Computed values

Crystal	Case	Functional	Remark	E(adsorbed products) − E(separated reactants) [eV]
bare Cu(111) surface	reaction HfCp(NMe2)3 → Hf(C5H5)(NMe2)2* + NMe2* (HfCp(NMe2)3 = (cyclopentadienyl)tris(dimethylamido)hafnium) at a full inhibitor layer of diethyl sulfide (bound by Et2S → C4H9S* + ½ H2; 2.7 per nm²), less one molecule per cell,, 1.48 nm² periodic slab model	rev-vdW-DF2//r2SCAN+rVV10	not checked against measurements; the inhibitors move aside, over an unknown barrier	0.57
bare Mo(110)	reaction Hf(NMe2)4 → C8H23HfN4* + H* (by C-H scission; Hf(NMe2)4 = tetrakis(dimethylamido)hafnium) at a full inhibitor layer of bis(dimethylamino)dimethylsilane (bound by SiMe2(NMe2)2 → SiC6H17N2* + ½ H2; 2.0 per nm²), 1.54 nm² cell	optB88-vdW//r2SCAN+rVV10	not checked against measurements; a product has no bond to the surface, and might desorb; the inhibitors move aside, over an unknown barrier	0.09